crystal, case, method, remark, result
p(2×2) asymmetric-dimer reconstruction of clean Si(100), "C atom (in C2H6N; bonded to 3 H and N; one of 2 alike) of the adsorbed product of the step HfCp(NMe2)3 → Hf(C5H5)(NMe2)2* + NMe2*, at a coverage of 0.85/nm²", PBEsol ΔSCF on r2SCAN+rVV10 geometries, "its lab check passed, but had no case like this; the product may have lower forms", carbon 1s ionisation energy referred to the adsorbate-free surface's vacuum level after calibration against a single measured line 290.38 eV
"hydroxylated monoclinic HfO2(-111) surface (2.3 terminal OH/nm², 2.3 bridging OH/nm²)", "C atom (bonded to 3 H, N and Hf) of intact adsorbed Hf(NEtMe)4, at a coverage of 0.76/nm²", r2SCAN ΔSCF on r2SCAN+rVV10 geometries, "its lab check passed, but had no case like this", carbon 1s ionisation energy referred to the adsorbate-free surface's vacuum level after calibration against a single measured line 289.99 eV
bare (0001) surface of α-Al2O3, "C atom (bonded to 3 H and C; C-C 1.48 Å) of intact adsorbed acetylacetone (enol), at a coverage of 0.73/nm²", r2SCAN ΔSCF on r2SCAN+rVV10 geometries, "at best metastable, as a reacted form is lower", carbon 1s ionisation energy referred to the adsorbate-free surface's vacuum level after calibration against a single measured line 290.65 eV
Ru(0001) with one hcp-bound O atom per four top-layer Ru atoms (2×2 periodicity), "C atom (bonded to 3 H and N; one of 8 alike) of intact adsorbed Zr(NMe2)4, at a coverage of 0.99/nm²", r2SCAN ΔSCF on r2SCAN+rVV10 geometries, "its lab check passed, but had no case like this", Fermi-referenced C 1s XPS binding energy calibrated to a single measured peak 284.62 eV
gaseous tris(acetylacetonato)rhodium (Rh(acac)3), "C atom (bonded to O and 2 C; one of 6 alike), isolated gas-phase molecule", HSE06 ΔSCF on r2SCAN+rVV10 geometries, "its lab check passed, but lacked some of these elements", C 1s core-electron binding energy (CEBE) relative to vacuum after calibration to a single measured line 292.01 eV; C 1s CLS relative to C coordinated to 4 H in an isolated CH4 molecule 1.17 eV
half-monolayer (2×1) phase of O in triply coordinated sites on Mo(110), "C atom (bonded to 2 H and 2 C; one of 2 alike) of intact adsorbed butanal, at a coverage of 0.89/nm²", PBEsol ΔSCF on r2SCAN+rVV10 geometries, "its lab check passed, but had no case like this", Fermi-referenced C 1s XPS binding energy calibrated to a single measured peak 284.40 eV
α-cristobalite SiO2(101) with 4.9 Q³ silanols/nm², "C atom (in C4H12NO3Si; bonded to 3 H and N) of the adsorbed product of the step O-SiMe2(NMe2)* + O3 → O-SiMe2(NMeCH2-OOOH)* (earlier: SiMe2(NMe2)2 binds at O-H and loses NMe2 as HNMe2), at a coverage of 0.61/nm²", r2SCAN ΔSCF on r2SCAN+rVV10 geometries, "its lab check passed, but had no case like this; the product may have lower forms", carbon 1s ionisation energy referred to the adsorbate-free surface's vacuum level after calibration against a single measured line 291.52 eV
"bare NiSi (010) substrate (Pnma axes, b < a, c)", "C atom (bonded to 2 H, C and Ga, and to Ni of the surface) of intact adsorbed GaEt3, at a coverage of 0.89/nm²", RPBE ΔSCF on r2SCAN+rVV10 geometries, "its lab check passed, but had no case like this; the thin slab distorts; the surface is metastable, as it has a lower form; partly dissociated, with a bond stretched by over 18%; at best metastable, as a reacted form is lower", Fermi-referenced C 1s XPS binding energy calibrated to a single measured peak 283.52 eV
gaseous bis(pentamethylcyclopentadienyl)strontium (Sr(C5Me5)2), "C atom (bonded to 3 C and Sr; one of 10 alike), isolated gas-phase molecule", HSE06 ΔSCF on r2SCAN+rVV10 geometries, "its lab check passed, but lacked some of these elements", C 1s core-electron binding energy (CEBE) relative to vacuum after calibration to a single measured line 288.86 eV; C 1s CLS relative to C coordinated to 4 H in an isolated CH4 molecule -1.98 eV
bare TiN(100), "C atom (bonded to 3 H and C) of intact adsorbed acetic acid, coverage 0.86 per nm²", RPBE ΔSCF on r2SCAN+rVV10 geometries, "its lab check passed, but had no case like this; the hole is probably overscreened in this small cell; a charge-transfer final state, so the main line may lie higher", Fermi-referenced C 1s XPS binding energy calibrated to a single measured peak 286.70 eV
a-Si3N4 with 4.3 NH2/nm² and 4.3 NH/nm², "C atom (in C2H4O; bonded to 3 H and C) of reacted MeCHO (inserted into a surface Si-N bond), at a coverage of 0.86/nm²", r2SCAN ΔSCF on r2SCAN+rVV10 geometries, "its lab check passed, but had no case like this; one small patch, and a learned potential made the glass; the surface is metastable, as it has a lower form; other products may be lower", carbon 1s ionisation energy referred to the adsorbate-free surface's vacuum level after calibration against a single measured line 289.22 eV
hydroxylated cubic bixbyite Y2O3(111) (3.1 bridging OH/nm²), "C atom (in C3H9Si; bonded to 3 H and Si; one of 3 alike) of the adsorbed product of the step O-H* + SiMe3(NMe2) → O-SiMe3* + HNMe2, at a coverage of 0.52/nm²", r2SCAN ΔSCF on r2SCAN+rVV10 geometries, "its lab check passed, but had no case like this; the product may have lower forms", carbon 1s ionisation energy referred to the adsorbate-free surface's vacuum level after calibration against a single measured line 288.80 eV